Calculated properties

Formula, Space group, System, Functional, Remark, Result
Nb6C3N, R3, "B_C center (site 1 of 3), 1 in 12", MS-B86bl, doubtful: it includes the strain energy of another functional's geometry, substitution energy 0.46 eV
CdHg3S2Se2, Amm2, -, PBEsol, -, elastic Debye temperature 159.8 K
HfTaV2S8 (hafnium tantalum vanadium sulfide), P2/m, -, HLE17, -, density of states within about 0.4 eV of the Fermi level 0.484 states/eV per atom; spin polarisation near the Fermi level 86.77 %; largest spin moment on one atom 1.885 μB
ordered In0.2Ga0.4Al0.4N, Imm2, -, HSE06, -, computed widest gap near the Fermi level 3.025 eV; computed gap between filled and empty levels 3.025 eV
RuCo2Ni3Al6, P2/m, -, SevenNet-l3i5 (machine-learned potential), -, shear modulus (Hill average) 59.09 GPa; Young's modulus (Hill average) 160.6 GPa; Poisson's ratio (Hill average) 0.359
Ca2Pd3, -, "(110) film, about 9 Å thick", r2SCAN, -, work function 3.54 eV
Ru3GaAl2 intermetallic, Cmmm, "(010) surface plane, 12.6 Å film", HSE06, doubtful: it includes the strain energy of another functional's geometry, surface energy 2.55 J/m2
Y3PdIn2Al3 intermetallic, P31m, "neutral B_i center, 27-atom cell", vdW-DF3-opt2, -, density of states within about 0.4 eV of the Fermi level 0.390 states/eV per atom
MgAgSn, F-43m, "(110) surface, 18.2 Å film", r2SCAN, -, density of states within about 0.2 eV of the Fermi level 0.385 states/eV per atom
potassium hexafluoroplatinate(V), R-3, -, r2SCAN, -, energy of formation -1.90 eV/atom
VTa4NbC6 (vanadium tantalum niobium carbide), P3m1, -, PBEsol, -, density of states within about 0.4 eV of the Fermi level 0.355 states/eV per atom
Sr2Sn3O8, C2/m, "(110) surface, 16.7 Å film", PBEsol, -, computed smallest direct gap 2.059 eV
MnPtSe4, C2/m, "Cr substituting for Mn, 1 in 6", r2SCAN+rVV10, not the ground state; doubtful, lattice constant a 12.67 Å
Sn3Sb4 (tin antimonide), C2/m, "Ga_Sn center (site 1 of 3), 1 in 18", PET-OMat-S (machine-learned potential), -, substitution energy 0.11 eV
Sn2Te2Se, R-3m, "freestanding sheet, 2 layers", r2SCAN+rVV10, -, work function 4.87 eV
SrIr6SiAs3, P-6m2, "neutral As vacancy, 33-atom cell", PBEsol, -, density of states within about 0.4 eV of the Fermi level 0.414 states/eV per atom